| Crystal | Space group | System | Theory | Remark | E_f [eV] |
|---|---|---|---|---|---|
| Sc₂MnAgC | P4/mmm | point defect V(Sc)⁰, 30-site supercell, all Δμ = 0 relative to the elemental phases | DFT (PBEsol) | not the ground state; doubtful: the cells may be in different spin or electronic states, so their differences needn't come from the stated change | 3.58 |
| BaSn2O3 | Pnna | neutral Sn interstitial, 24-atom cell, from the pure elements | DFT (r2SCAN) | - | 3.06 |
| CuSbSe | Pnma | point defect V(Cu)⁰, 24-site supercell, all Δμ = 0 relative to the elemental phases | mBEEF | doubtful: it includes the strain energy of another functional's geometry | 0.18 |
| SnGe11 | C222 | neutral Ge vacancy (site 1 of 5), 24-atom cell, Sn-rich | DFT (r2SCAN) | - | 2.66 |
| BaSi₂ | P6/mmm | point defect Baᵢ⁰, barium-rich, 36 atoms/cell | DFT (PBEsol) | - | 2.90 |
| TaW3Mo2N6 | P3m1 | neutral N vacancy (site 6 of 6), 48-atom cell, from the pure elements | r2SCAN+D3(BJ) | - | 1.53 |
| PbSn₂S₃ | P-1 | point defect V(S)⁰ (site 1 of 3), 36-site supercell, all Δμ = 0 relative to the elemental phases | DFT (r2SCAN) | - | 2.14 |
| CoRuP2 | P21/m | neutral P-on-Co antisite, 32-atom cell, from the pure elements | SevenNet-l3i5 (machine-learned potential) | doubtful: it relaxed to a cell whose proportions differ from the given one's by over 8% | 1.97 |
| InGa6AlN8 | P3m1 | neutral Ga vacancy (site 1 of 6), 48-atom cell, from the pure elements | r2SCAN+D4 | - | 7.77 |
| Hf₂Zn₃In | Fmmm | point defect Hf(In)⁰, 36-site supercell, all Δμ = 0 relative to the elemental phases | DFT (PBEsol) | - | 1.33 |
| Ba₂ZrFeO₆ | I4/mmm | point defect V(Ba)⁰, 30-site supercell, all Δμ = 0 relative to the elemental phases | DFT (r2SCAN) | doubtful | 8.42 |
| Y3Zn2Al3 | Cmcm | neutral Al-on-Y antisite (next to 5 Al, 6 Y and 4 Zn), 48-atom cell, from the pure elements | hybrid DFT (HSE06) | doubtful: it includes the strain energy of another functional's geometry | 1.22 |
| SrGa₂S₂Se₂ | Cccm | point defect S(Se)⁰, 42-site supercell, all Δμ = 0 relative to the elemental phases | DFT (PBEsol) | - | -0.27 |
| Pt₄NiCu₁₁ | Fmmm | point defect V(Cu)⁰ (site 4 of 5), 32-site supercell, all Δμ = 0 relative to the elemental phases | DFT (PBEsol) | - | 1.50 |
| Hf₄ZnInC₂ | P-6m2 | point defect Hf(Zn)⁰, 32-site supercell, all Δμ = 0 relative to the elemental phases | DFT (PBEsol) | - | 0.24 |
| SbP5 | Cm | neutral P vacancy (site 4 of 5), 60-atom cell, Sb-rich | HSE06+D3(BJ) | doubtful: it includes the strain energy of another functional's geometry | 2.02 |
| CsRb₂Ag₃Bi₂ | R-3m | point defect Hᵢ⁰, 32-site supercell, all Δμ = 0 relative to the elemental phases | r2SCAN+SOC | doubtful: it includes the strain energy of another functional's geometry | 0.91 |
| Zr₆FeZn | C2/m | point defect V(Zr)⁰ (12-fold site), 32-site supercell, all Δμ = 0 relative to the elemental phases | DFT (PBEsol) | - | 2.53 |
| Y₂Sc₃InN₆ | P2/m | point defect V(N)⁰ (next to 1 In, 3 Sc and 2 Y), 24-site supercell, all Δμ = 0 relative to the elemental phases | DFT (r2SCAN) | - | 3.27 |
| Sr₃NbTi₂O₉ | Cmmm | point defect V(O)⁰ (site 2 of 4), 30-site supercell, all Δμ = 0 relative to the elemental phases | MACE-MPA-0 (machine-learned potential) | - | 5.81 |
| LiTaRuSi | F-43m | point defect Si(Ru)⁰, 32-site supercell, all Δμ = 0 relative to the elemental phases | TM | doubtful | 4.79 |
| Au₆ZnGa | C2/m | point defect V(Au)⁰ (next to 8 Au, 2 Ga and 2 Zn), 32-site supercell, all Δμ = 0 relative to the elemental phases | PET-OMat-S (machine-learned potential) | - | 0.27 |
| GaBAs₂ | P3m1 | point defect V(As)⁰ (next to 3 B and 1 Ga), 36-site supercell, all Δμ = 0 relative to the elemental phases | DFT-LDA | doubtful: it includes the strain energy of another functional's geometry | 1.28 |
| K₂Sb₂SeTe₃ | P1 | point defect Te(Se)⁰, 32-site supercell, all Δμ = 0 relative to the elemental phases | hybrid DFT (HSE06) | doubtful: it includes the strain energy of another functional's geometry | 0.46 |